DFT results

r2SCAN+U run on CaMn2(P2O7)2 [P1] finished: stiffness coefficient c45 = -0.5 GPa, stiffness coefficient c46 = 1.4 GPa, stiffness coefficient c56 = 4.2 GPa
r²SCAN run on GaNiZn [P42/mmc, No. 131] finished: stiffness coefficient c11 = 223 GPa, stiffness coefficient c12 = 26.6 GPa, stiffness coefficient c13 = 83.3 GPa, stiffness coefficient c33 = 259 GPa, stiffness coefficient c44 = 57.0 GPa, stiffness coefficient c66 = 27.1 GPa
r²SCAN run on GeO5RuSr [C2/c, No. 15] finished: stiffness coefficient c46 = 23.1 GPa
r2SCAN+rVV10 run on ordered In0.5Al0.5PS4 [P222, No. 16] (remark: elastically unstable) finished: stiffness coefficient c44 = 1.4 GPa, stiffness coefficient c55 = 6.3 GPa, stiffness coefficient c66 = -0.8 GPa
r2SCAN+rVV10 run on BaO2Pb2Te [P21/m, No. 11] finished: stiffness coefficient c46 = -1.1 GPa
r²SCAN run on ZnScGaO4 [Imma] finished: stiffness coefficient c44 = 97.5 GPa, stiffness coefficient c55 = 98.3 GPa, stiffness coefficient c66 = 53.7 GPa
r2SCAN+rVV10 run on MnN2O2 [P21/m] finished: stiffness coefficient c46 = 0.8 GPa
r2SCAN+rVV10 run on C6H18FeHgN4Sb2Se5 [P-1, No. 2] finished: stiffness coefficient c45 = 0.0 GPa, stiffness coefficient c46 = 0.4 GPa, stiffness coefficient c56 = 0.6 GPa